VCoTl2Cl6 [Pc] by r2SCAN+U+rVV10 -> magnetic moment 0.00 μB per atom
Li2PdTe [Fm-3m] by r2SCAN+rVV10 -> magnetic moment 0.00 μB per atom
NbK2I4F2 [I4/mmm] by DFT (r2SCAN) -> magnetic moment 0.00 μB per atom
vacancy-ordered double perovskite rubidium hexachloroplatinate(IV) by HSEsol -> magnetic moment 0.00 μB per atom
BaCu2CdC6N6 [P1] by DFT (r2SCAN) -> magnetic moment 0.00 μB per atom
Au4PtGd [R3m] by DFT (r2SCAN) -> magnetic moment 1.21 μB per atom
FeMgK2H6 [Fm-3m] by DFT (r2SCAN) -> magnetic moment 0.00 μB per atom
ThLaTe2Cl3 [P4/nmm] by r2SCAN+rVV10 -> magnetic moment 0.00 μB per atom
N4S4O3 [Cm] by r2SCAN+D4 -> magnetic moment 0.00 μB per atom
Mo2LuLiO8 [P2] by DFT (r2SCAN) -> magnetic moment 0.00 μB per atom
Ti2MnZnO6 [R3] by r2SCAN+U -> magnetic moment 0.00 μB per atom
InPb3Te4 [Fm-3m] by r2SCAN+rVV10 -> magnetic moment 0.00 μB per atom
NiPt(CN)6 [Fm-3m] by DFT (r2SCAN) -> magnetic moment 0.00 μB per atom
PbFCl-type europium(III) oxychloride by DFT (r2SCAN) -> magnetic moment 2.00 μB per atom
rubidium peroxide (Rb2O2) [Cmce] by DFT (r2SCAN) -> magnetic moment 0.00 μB per atom
FeCrP2 [Pmn2_1] by DFT (r2SCAN) -> magnetic moment 0.79 μB per atom
Sn2InCsTe6 [P1] by DFT (r2SCAN) -> magnetic moment 0.00 μB per atom
C4H8O5S [Cm] by r2SCAN+D4 -> magnetic moment 0.00 μB per atom
galena (lead(II) sulfide) by DFT (PBE) -> magnetic moment 0.00 μB per atom
MnY2S4 [Cmc2_1] by r2SCAN+rVV10 -> magnetic moment 0.00 μB per atom
Rh2La2Li [P4/mbm] by r2SCAN+rVV10 (remark: the magnetic order is undecided) -> magnetic moment 0.09 μB per atom
TlCdIr4Ba4 [Pmmm] by DFT (r2SCAN) -> magnetic moment 0.00 μB per atom
Eu2SiN3 [Cmce] by r2SCAN+rVV10 (remark: the magnetic order is undecided) -> magnetic moment 2.17 μB per atom
GaLa2Si2 [Immm] by DFT (r2SCAN) -> magnetic moment 0.00 μB per atom